First-principles data

r2SCAN on HSE06 geometries predicts that Ca on Hf's site next to interstitial Li in monoclinic HfO2 (space group P21/c) (charge 0, spin 1/2, about C1 symmetry, nucleus: Hf with 7 O at 2.07 to 2.17 Å, 2.07 Å from the atom with the most spin) (remark: this charge is never the stable one; the isotropic part lacks core polarization) has an isotropic hyperfine coupling constant of ¹⁷⁷Hf of -20.8 MHz and a ¹⁷⁷Hf anisotropic hyperfine parameter b (A∥ = a + 2b) of 0.80 MHz.